1. a-In-Zn-O (cation ratio In:Zn = 2:1), O atom (of a hydroxyl; neighbours Zn at 1.93 Å (which has 4 O), Zn at 2.19 Å (5 O), In at 2.44 Å (6 O); H at 0.986 Å; 0.99 Å from the defect) at interstitial H (charge -1; as a hydroxyl; nearest metals Zn at 2.5 Å, Zn at 2.6 Å, In at 2.7 Å, In at 2.8 Å and In at 2.9 Å): LAK ΔSCF on r2SCAN geometries (remark: a learned potential made the glass; metals trap two of the electrons, and in HSE06 such forms are almost never as stable as charge +1; includes a lasting rearrangement of the glass; without the cell's charged background, about 0.2 eV higher per unit of positive charge) ΔBE(O 1s) relative to the O mean in the defect-free film 0.66 eV
2. a-In-Zn-O (cation ratio In:Zn = 1:3), O atom (of those within 4 Å) whose 1s level changes most at an O vacancy holding one H (charge -1; with two electrons trapped on metals): r2SCAN ΔSCF (remark: not checked against measurements; a learned potential made the glass; without the cell's charged background, about 0.2 eV higher per unit of positive charge; most sites may ionize in a larger cell; some sites aren't minima in HSE06; some sites include a lasting rearrangement of the glass; most sites are probably less stable than at charge +1) mean shift in O 1s core-electron binding energy (ΔCEBE) across 27 sites, measured from the oxygen average in the defect-free film -0.52 eV, O 1s BE shift vs. the defect-free film's O mean (lowest of 27 sites) -1.67 eV, XPS binding-energy shift of O 1s from the oxygen average in the defect-free film (highest value among 27 sites) 0.77 eV, mean core-level binding-energy shift ΔEB of O 1s (3 sites bonded to 2 In and 2 Zn, zero at the O average of the defect-free film) -0.38 eV, mean core-level binding-energy shift ΔEB of O 1s (6 sites bonded to 1 In and 2 Zn, zero at the O average of the defect-free film) -1.09 eV, mean core-level binding-energy shift ΔEB of O 1s (3 sites bonded to 1 In and 3 Zn, zero at the O average of the defect-free film) 0.03 eV